Calculated properties

The recoil ejection of F from the surface of α-cristobalite SiO2(101) with 4.9 nm⁻² of single (non-geminal) silanols and 0.6 nm⁻² of added HF (F atom 1.62 Å below the topmost atom, with 1 F-Si bond to the surface, recoil along the outward surface normal, 1.63 nm² cell, 0 K) was studied in r2SCAN molecular dynamics (remark: not checked against measurements), where its estimated final outward KE of ejected F following a recoil of 8.628 eV equals 0.34 eV, its estimated final outward KE of ejected F following a recoil of 8.96 eV equals 0.83 eV and its estimated final outward KE of ejected F following a recoil of 10.31 eV equals 1.96 eV.
The recoil ejection of F from the surface of initially bare MgO(100), then modified (O replaced by 2 F: 0.7 per nm²) (kick along the outward normal to the F atom, which has 2 F-Mg bonds to the surface and is outermost, 1.41 nm² cell at 0 K) was studied in r2SCAN molecular dynamics (remark: not checked against measurements), where its estimated final outward KE of ejected F following a recoil of 7.581 eV equals 0.44 eV and its estimated final outward KE of ejected F following a recoil of 9.98 eV equals 2.78 eV.